GGA-PBEsol run on Ti2NbGeC [Cmcm] finished: V/N = 13.8 Å^3/atom